Simulation summary

Crystal & Symmetry & Case & Method & Remark & Result \\
\hline
amorphous SiBCN with 8% H (modelled as Si28B24N54C8H10) & - & reaction Si-C + NH3 → Si-NH2 + H-C of one molecule with one Si-C bond, at one 1.81 Å bond picked as typical, with the attacked Si bonded to 2 N and 2 C, and the leaving C to 2 B and 2 Si at angles of 81°, 104° and 132° to the bond & PBE0-D3(BJ) on r²SCAN+rVV10 geometries & not checked against measurements; the glass is a bond-switching model; this glass's gap and easiest reactions may be those of defects & ΔE(free molecule + empty glass → pre-reaction complex) -0.72 eV \\
wurtzite AlN & P63mc & B on Al's site, charge 0, atom: N with 1 B at 1.68 Å and 3 Al at 1.93 to 1.94 Å, 1.7 Å from the defect & r²SCAN & - & QTAIM atomic charge of N in the ground state -2.32 e; defect-induced change in the Bader charge on nitrogen 0.08 e \\